Calculated properties

With HISS, we obtain for an oxygen–zirconium divacancy (VO–VZr) in ordered Hf0.5Zr0.5O2 (Pc, no. 7) (at an O site coordinated by 1 Hf and 2 Zr (mean distance 2.11 Å), magnetic moment 1 μB in charge state +1 and 0 μB in charge state 0, metastable configuration in charge state +1) (remark: the host also self-traps holes; such values missed their lab check) a vertical optical emission energy, defect to valence band, charge 0 before capture of 0.06 eV and an E_opt (vertical), hole photoionization to the valence band from charge +1 of 3.03 eV. With DFT (r2SCAN), we obtain for the Li-H pair (Li_Ga–H_i) in monoclinic Ga2O3 (at the Ga site with 4 O neighbors (average distance 1.84 Å), spin moment 2 μB in the +1 charge state and 1 μB in the 0 charge state) (remark: such energies were too low in their lab check) a vertical optical emission energy, conduction band to defect, charge +1 before capture of 1.86 eV.